Computed values

According to GGA-PBEsol, F substituting for O in a stack of amorphous HfO₂ sandwiched between TiN(001) electrodes, with 5.2 nm⁻² of excess O (d = 1.9 Å from the electrode's outermost plane, interface 1, 1 Hf + 1 Ti coordination, 8.6×10¹³ cm^-2) (remark: one site in one model; not checked against measurements) has a formation energy with the electron reservoir at the electrode Fermi level and F₂ and O₂ molecules as the atomic reservoirs of -1.04 eV.